Computed values

Formula  Case  Functional  Remark  Potential energy change ΔE_pot from the resting slab and far-off projectile [eV]
clean Pt(111)  one impact of a neutral 6.8 eV Xe atom, snapshot at maximum force on the projectile, 45° off normal, 0 K slab, initial line of flight 0.44 and 1.89 Å from two outermost-layer Pt atoms  r2SCAN+rVV10 on r2SCAN geometries  not checked against measurements; one trajectory, not a mean  2.48
clean W(110)  one impact of a neutral 5 eV Cl atom, incident perpendicular to a 0 K slab, targeted 0.1 Å from the uppermost W atom, undeflected path passing 0.10 Å from a top W atom and 1.48 Å from one 2.1 Å below the top, at the instant of peak force on the projectile  DFT (r2SCAN)  not checked against measurements; one trajectory, not a mean  4.39
clean monoclinic HfO₂(1̄11) surface  one impact of a neutral 15 eV Ar atom, incident along the normal, aimed at a point 0.1 Å from the highest Hf atom, on a line that passes 1.69 Å from O at the top and 0.10 Å from Hf 0.9 Å below the top, slab at 0 K, at the moment of the greatest force on the projectile  r2SCAN+rVV10 on r2SCAN geometries  not checked against measurements; one trajectory, not a mean  12.35